Calculated properties

individual Fe atom on the (100) surface of Ir by r2SCAN+rVV10 => nearest-neighbor Ir distance at the lowest-energy site 2.48 Å, vertical adatom height in the most favourable adsorption site, referenced to the clean surface's outermost atom 1.59 Å, Bader charge at the lowest-energy site 0.70 e, magnitude of the Hirshfeld atomic spin population N↑ − N↓ of the adatom at the minimum-energy site 3.52 Bohr magnetons